In$_{4}$Ga$_{2}$Sb$_{5}$P [C2] by PET-OMat-S (machine-learned potential) (remark: doubtful) → mixing energy relative to In$_{2}$GaSb$_{3}$ and In$_{2}$GaP$_{3}$ in the C2/m structure 1.079 meV per atom
In$_{4}$Ga$_{2}$SbP$_{5}$ [C2/m] by DFT (LDA) (remark: doubtful: it includes the strain energy of another functional's geometry) → mixing energy relative to In$_{2}$GaSb$_{3}$ and In$_{2}$GaP$_{3}$ in the C2/m structure 9.892 meV per atom